DFT results

Crystal & Symmetry & System & Method & Remark & Result \\
\hline
hafnium oxide & Pca21, #29 & Si_Hf-Si_Hf, charge +1, spin 1/2, about C1 symmetry, nucleus: Hf with 7 O at 2.04 to 2.32 Å, 2.32 Å from the atom with the most spin & HSE06 & a lower, rearranged state exists; the electron may be partly the host's own & Voronoi spin population of the atom -0.006 electrons; d-orbital spin population in the atom's PAW sphere -0.005 electrons \\
silicon & - & Zn_Si-Ni_i, charge 0, spin 1, about C3v symmetry, nucleus: Ni with 1 Zn at 2.30 Å and 6 Si at 2.48 to 2.59 Å, part of the defect and with the most spin & DD-PBE0 on HSE06 geometries & the ground state is unsure & Voronoi spin population of the atom 0.614 electrons \\
4H-silicon carbide & - & Si_C-Ti_Si, 4H polytype, charge +3, spin 1/2, on the quasi-cubic site of C and the quasi-cubic site of Si, about Cs symmetry, nucleus: Si with 4 C at 1.81 to 1.93 Å, 1 Ti at 2.29 Å and 3 Si at 2.41 to 2.45 Å, part of the defect, 2.29 Å from the atom with the most spin & HSE06 & the ground state is unsure & Voronoi spin population of the atom 0.003 electrons; local p-channel spin population (PAW-sphere projection) -0.001 electrons; d-orbital spin population in the atom's PAW sphere 0.001 electrons \\
ordered Hf0.5Zr0.5O2 & Pc, #7 & Rh_Hf center, polar orthorhombic phase, Hf and Zr in alternate (001) planes, charge +1, spin 1, about C1 symmetry, nucleus: Zr with 7 O at 2.06 to 2.28 Å, 3.64 Å from the atom with the most spin & r²SCAN on HSE06 geometries & - & Voronoi spin population of the atom 0.005 electrons \\
gallium phosphide & - & N_P-Si_Ga, charge 0, spin 1/2, about Cs symmetry, nucleus: Si with 1 N at 1.83 Å and 3 P at 2.32 to 2.33 Å, part of the defect and with the most spin & r²SCAN on HSE06 geometries & probably depends on the cell's size & Voronoi spin population of the atom 0.113 electrons \\
zinc-blende GaAs & F-43m & B on Ga's site next to Ga on As's site, charge +1, spin 1/2, about Cs symmetry, nucleus: Ga with 4 As at 2.45 to 2.47 Å, 6.24 Å from the atom with the most spin, mean of 2 alike & r²SCAN on HSE06 geometries & probably depends on the cell's size & Voronoi spin population of the atom 0.018 electrons \\
α-Al2O3 & R-3c & La on Al's site next to interstitial Cu, charge 0, spin 1/2, about C1 symmetry, nucleus: Cu with 3 O at 1.95 to 2.00 Å and 1 Al at 2.17 Å, part of the defect and with the most spin & DD-PBE0 on HSE06 geometries & this charge is never the stable one & Voronoi spin population of the atom 0.277 electrons \\
monoclinic zirconia & P21/c, #14 & Nb_Zr-H_i, charge -1, spin 1/2, about C1 symmetry, nucleus: O with 3 Zr at 2.15 to 2.20 Å, 1 H at 2.26 Å and 1 Nb at 2.26 Å, 2.26 Å from the atom with the most spin & r²SCAN on HSE06 geometries & - & Voronoi spin population of the atom 0.015 electrons \\
cubic Y2O3 & Ia-3 & Ti on Y's site, charge +2, spin 1/2, on the Y site with 6 O at a mean 2.28 Å, about C1 symmetry, nucleus: Y with 6 O at 2.21 to 2.39 Å, 2.32 Å from the atom with the most spin & PBEsol on HSE06 geometries & - & Voronoi spin population of the atom -0.007 electrons \\